DFT results

TaNbO2I4 (space group Cm, no. 8) was studied in rVV10 (remark: doubtful: the cell and its end members may not have kept one structure), where its energy of mixing from TaOI2 and NbOI2 in the C2/m structure equals -1.813 meV/atom.